Calculated properties

Ta4N3 [I4/mmm, No. 139], C in an interstitial position, CH4/H2 atmosphere at 1 bar per gas, in the absence of compound formation by r2SCAN+rVV10 on rescaled r2SCAN geometries (remark: not checked against measurements; beyond the dilute limit, so only a formal value) => log10 of the carbon solubility (atoms per host atom) at 100 °C -1.2, log10 of the carbon solubility (atoms per host atom) at 400 °C 1.3, log10 of the carbon solubility (atoms per host atom) at 800 °C 2.6
RhSi [Pnma, No. 62], C in an interstitial position, CH4/H2 atmosphere at 1 bar per gas, in the absence of compound formation by r2SCAN (remark: not checked against measurements) => log10 of the carbon solubility (atoms per host atom) at 100 °C -51.4, log10 of the carbon solubility (atoms per host atom) at 400 °C -26.2, log10 of the carbon solubility (atoms per host atom) at 800 °C -14.2
Zr [P63/mmc, No. 194], C at a vacancy trap site, vacancies in thermal equilibrium, CH4 and H2 partial pressures of 1 bar each, neglecting compound formation by RPBE on rescaled r2SCAN geometries (remark: not checked against measurements; a site further from the vacancy may bind it more) => log10 of the carbon solubility (atoms per host atom) at 100 °C -12.7, log10 of the carbon solubility (atoms per host atom) at 400 °C -4.3
V2N [P-31m, No. 162], C in an interstitial position, CH4/H2 atmosphere at 1 bar per gas, in the absence of compound formation by PBEsol on rescaled r2SCAN geometries (remark: not checked against measurements; the lowest interstitial has a host atom off its site, which may take a high barrier to reach; in the undisturbed crystal it would dissolve less, bind to vacancies more strongly and perhaps move faster; beyond the dilute limit, so only a formal value) => log10 of the carbon solubility (atoms per host atom) at 400 °C -1.3, log10 of the carbon solubility (atoms per host atom) at 800 °C 1.3